First-principles data

r2SCAN+rVV10 run on one Ca atom on free-standing pristine monolayer 1H-WSe2, at the transition state for passing through finished: deformation energy, E_def, of the 2D sheet = 6.98 eV
r2SCAN+rVV10 run on single Pd adatom on free-standing pristine monolayer h-BN under 6% biaxial tensile strain, at the transition state for passing through finished: deformation energy, E_def, of the 2D sheet = 7.34 eV
r2SCAN+rVV10 run on one Mn atom on free-standing graphene with a divacancy whose 4 rim atoms each carry one H, at the transition state for passing through finished: deformation energy, E_def, of the 2D sheet = 2.25 eV
r2SCAN+rVV10 run on isolated lead atom on a free-standing hexagonal BN monolayer with a single nitrogen vacancy, at the transition state for passing through finished: deformation energy, E_def, of the 2D sheet = 8.28 eV